First-principles data

When Al2 Ga1 O7 P1 (Cm, #8) is calculated with GGA-PBEsol, the electron effective mass is 0.42 m_e.

We ran LAK on Li2 Na1 Rh3 Sn3 Zr3 (Imm2, #44) (remark: doubtful) and found that its electron effective mass is 2.24 m_e.

We ran r²SCAN on B2 Ti1 Zr1 (Amm2, #38) and found that its electrical resistivity at 300 K is 26.7 uOhm cm.

We ran SevenNet-l3i5 (machine-learned potential) on Al2 Fe1 Rh3 (P4/mmm, #123) (+3% axial strain along [100] at fixed cross-section) and found that its strain energy is 7.093 meV atom⁻¹ and its uniaxial stress (tension positive) is 5.507 GPa.